DFT results

| Compound | System | Theory | Remark | log₁₀ of the reaction probability per gas-surface collision at 300 °C, without blocking by the layer |
|---|---|---|---|---|
| the reaction CH3OH* → CH3O* + H* on Ru(0001) precovered with 1.3 (EtCp) per nm² | 1.59 nm² cell | harmonic transition-state theory on RPBE//rev-vdW-DF2 | any barrier to entering the layer is left out | -9.6 |
| reaction Mo(CH2CHCH2)Cp(CO)2* → MoCp(CO)2* + CH2CHCH2* on Mo(110) precovered with 1.7 CH2CHCH2 per nm² | 1.75 nm² surface supercell | harmonic transition-state theory on optB88-vdW//rev-vdW-DF2 | the same calculation in rev-vdW-DF2 missed its lab check on clean surfaces' barriers; may be too fast, as any rise to the separated fragments isn't counted | 0.0 |